Computed values

orthorhombic Ti4CS (#22) by PBE => calculated band gap E_g 0.0 eV